Simulation summary

With Stillinger-Weber (force field), we obtain for Hg5SeTe4 (R3m) an average volume per atom of 32.5 Å³ per atom. Calculations on Hg4S3Se (R-3m) (at 1.5 GPa) with PET-OMAD-S (machine-learned potential) yield an average volume per atom of 20.4 Å³ per atom. Calculations on NaAu2 (Fd-3m) with DFT-LDA (remark: doubtful: it includes the strain energy of another functional's geometry) yield an enthalpy of formation of -0.29 eV atom⁻¹. With PET-MAD-S 1.6+D3(BJ) (machine-learned potential), we obtain for MgScS2I (I-4m2) a stiffness matrix element C44 of 16.53 GPa, an isotropic Poisson ratio (VRH) of 0.353, a longitudinal sound speed in the polycrystalline material of 4.840 km s⁻¹, a speed of sound (shear waves, polycrystal) of 2.304 km s⁻¹ and a Debye temperature (elastic) of 259.2 K. With PBE+SOC, we obtain for SiGe (Pmm2) an average volume per atom of 22.1 Å³ per atom. With DFT (PBEsol), we obtain for Al2NP (P3m1) (remark: without LO-TO splitting) a top zone-centre optical mode of 644 1/cm. With DFT (r2SCAN), we obtain for Hf3Nb2WN6 (Cmmm) (at 20 GPa) a density of states within about 0.4 eV of the Fermi energy of 0.392 states/eV per atom. With DFT (PBE), we obtain for Fe2Pt3Ni3 (Pmm2) (+2.4% biaxial strain in the (001) plane) an average volume per atom of 13.6 Å³ per atom.